First-principles data

| Formula | Space group | Theory | Elastic constant (C46) [GPa] |
|---|---|---|---|
| NiVP2O8 | P2_1/m | r2SCAN+U | 1.5 |